DFT results

1. polar orthorhombic HfO2 (Pca21), Zr-for-Hf substitution neighboring a F-for-O substitution (Zr_Hf–F_O): HSE06 transition level above valence band (+1/0) 5.32 eV, transition level below conduction band (+1/0) 0.77 eV
2. ordered WSe0.5S1.5 (Pm), S-site vacancy (V_S), Wyck. 1b, frac. coords. 0.33 0.5 0.24: DD-RSH-CAM transition level above valence band (0/-1) 1.07 eV, transition level below conduction band (0/-1) 0.50 eV
3. CuNbO3 (P21/c), Cu self-interstitial (Cu_i): r²SCAN with HSE06 band edges transition level above valence band (+2/+1) 0.86 eV, transition level below conduction band (+2/+1) 0.96 eV, transition level below conduction band (+1/0) 0.01 eV
4. CdAl4As4Se (R3m), interstitial H: r²SCAN with HSE06 band edges transition level above valence band (+1/-1) 1.13 eV, transition level below conduction band (+1/-1) 1.11 eV
5. Ag4CdSi2S7 (Cc), S-on-Si antisite defect (S_Si), on the 4a site, fractional coordinates 0.14, 0.19, 0.72: HSE06 (remark: further charges may be stable) transition level above valence band (0/-2) 1.55 eV, transition level below conduction band (0/-2) 0.83 eV
6. BaSi2O2N2 (Pbcn), vanadium-for-Si substitution: r²SCAN with HSE06 band edges transition level above valence band (+1/0) 2.49 eV, transition level below conduction band (+1/0) 1.95 eV, transition level above valence band (0/-1) 3.58 eV, transition level below conduction band (0/-1) 0.86 eV
7. zinc blende Si0.5Ge0.5, Si-site vacancy neighboring a C-for-Si substitution (V_Si–C_Si), ordered alloy structure: r2SCAN (remark: C_Si–v_Si(-2) can rearrange into a lower defect; C_Si–v_Si can rearrange into a lower defect) transition level above valence band (-1/-2) 0.53 eV
8. Ca3N2 (R-3c), Ca self-interstitial (Ca_i): HSE06 (remark: further charges may be stable) transition level above valence band (+2/+1) 1.64 eV, transition level below conduction band (+2/+1) 0.07 eV, transition level above valence band (+1/0) 1.70 eV, transition level below conduction band (+1/0) 0.02 eV
9. KSb (P21/c), Ge on Sb's site, site 4e at 0.32 0.6 0.29: r²SCAN+rVV10 with HSE06 band edges transition level above valence band (+1/0) 0.12 eV, transition level below conduction band (+1/0) 1.10 eV, transition level above valence band (0/-1) 0.80 eV, transition level below conduction band (0/-1) 0.43 eV
10. CsPrS2 (R-3m), Cl-for-S substitution (Cl_S): HSE06 (remark: further charges may be stable; 4f levels left out) transition level above valence band (+1/0) 2.96 eV, transition level below conduction band (+1/0) 0.04 eV
11. CdTe (P6422), F-for-Te substitution (F_Te): DD-RSH-CAM transition level above valence band (+1/0) 1.13 eV, transition level below conduction band (+1/0) 0.00 eV; vs observed: CdTe (F-43m): defect level below the conduction band 13.71 meV (for F, donor, Te site, tentative assignment, photoluminescence)
12. Mg2TeS (P3m1), interstitial H: HSE06 transition level above valence band (+1/-1) 1.25 eV, transition level below conduction band (+1/-1) 1.15 eV